First-principles data

With HSE06 (CP2K, on relaxed structures), we obtain for As hopping along Si⁰-Si¹⁺-O at a Si(110)/SiO2 interface, model B (entry 29: Si-Si 2.41 Å, Si-O-Si 133°) at -1.2% strain an energy difference for the hop (final minus initial) of -0.360 eV.